Simulation summary

- Cu3Ga2Sb in P4/mmm: PET-OMAD-S (machine-learned potential) (remark: doubtful: it relaxed to a cell whose proportions differ from the given one's by over 8%; without LO-TO splitting) highest phonon wavenumber at q = 0 (without LO–TO splitting) 177 cm⁻¹
- ordered TiTa1.5Nb1.5 in Immm: SevenNet-0 (machine-learned potential) ΔH_f 0.00 eV atom⁻¹
- Ni2GeSe4 in Fd-3m: DFT (LDA) softest optical mode frequency at q = 0 (negative if unstable) 73.96 cm⁻¹
- ScCrO4 in I41/amd, started as I41/amd: MS-B86bl calculated bandgap energy 0.00 eV
- D019 MoCo3 in P63/mmc, +1% biaxial strain in the (0001) plane, other dimensions held: DFT-PBEsol average DOS within approximately ±0.2 eV of the Fermi level 0.813 states/eV per atom, DOS spin polarization near E_F -3.02 %, largest atomic spin magnetic moment 0.337 μ_B, strain energy 4.546 meV atom⁻¹, direction-averaged in-plane stress σ_ip (positive for tension) 6.618 GPa
- MgTaRuCu in P42/mmc: DFT-r2SCAN ρ 10.21 g/cm^3, average distance from each atom to its closest neighbor 2.697 Å
- AuAs3O8 in C2/m: DFT-PBEsol (remark: doubtful) static k value 8.5
- MgPd2Ag in Fm-3m: AM05 average DOS within approximately ±0.2 eV of the Fermi level 0.196 states/eV per atom, avg. Fermi velocity v_F 9.573 10⁵ m/s
- Ba3IrO6 in C2/m, -2.4% biaxial strain in the (010) plane: DFT-HSE06 volume 16.4 A^3/atom
- Mo2VSe2Te4 in P3m1: vdW-DF2 ΔH_f -0.28 eV atom⁻¹
- Ta3RhCo4Ir4 in P2/m: PET-OMat-S (machine-learned potential) ΔH_f -0.48 eV atom⁻¹
- Sr3TiSiO7 in I4mm: r2SCAN+rVV10 (remark: doubtful) direction-averaged hole mass m_h (harmonic mean) 5.188 m₀
- 1T-NbTe2: PET-MAD-S 1.6 (machine-learned potential) (remark: doubtful: it includes the strain energy of another functional's geometry) relative energy E_rel (reference: C2/m structure) 21.08 meV atom⁻¹
- Ni3Pt4Cu in P4/mmm, +2% uniaxial strain along [001]: DFT-PBEsol cell length a 2.675 Å, unit-cell parameter c 14.55 Å, ρ 16.26 g/cm^3, average distance from each atom to its closest neighbor 2.616 Å, smallest first-neighbour distance of platinum 2.605 Å, longest center-to-vertex distance in the Pt coordination polyhedron 2.675 Å
- Rh4Ni in R-3m: DFT-PBEsol volume 13.0 A^3/atom
- ilmenite-type ZnSnO3 in R-3: DFT-PBEsol modulus of rigidity (Hill average) 46.22 GPa, VRH Young's modulus 126.7 GPa, c11 294.0 GPa, c12 150.3 GPa, c13 100.2 GPa
- Cu2MgI4 in Cmmm: DFT-r2SCAN ΔH_f -0.63 eV atom⁻¹
- ordered Cd0.8Hg0.2Se in I-4: DFT-r2SCAN ΔH_f -0.65 eV atom⁻¹
- Mg2CuAl in P63/mmc: TPSS average DOS within approximately ±0.2 eV of the Fermi level 0.308 states/eV per atom
- Ti3NbB4 in R-3m: DFT-PBEsol average DOS within approximately ±0.2 eV of the Fermi level 0.496 states/eV per atom
- MnGa2Al6 in P-62c: PET-OMat-S (machine-learned potential) (remark: doubtful: it relaxed to a cell whose proportions differ from the given one's by over 8%) modulus of rigidity (Hill average) 19.84 GPa, VRH Young's modulus 54.40 GPa, maximum zone-centre vibrational frequency of the computational cell 318.0 cm⁻¹, E − E(P-62m order, 0% unlike pairs) 81.94 meV atom⁻¹, Poisson's ratio ν_H in the Hill approximation 0.371, speed of sound (longitudinal, polycrystalline) 4.814 km s⁻¹
- TiCo in Pm-3m, -1% biaxial strain in the (110) plane: BEEF-vdW volume 13.2 A^3/atom
- Sb4MnSe8 in R-3m: DFT-PBEsol average DOS within approximately ±0.4 eV of the Fermi level 0.395 states/eV per atom, DOS spin polarization near E_F 11.60 %, largest atomic spin magnetic moment 3.685 μ_B
- CaAlCl6 in Fm-3m: DFT-r2SCAN volume 31.4 A^3/atom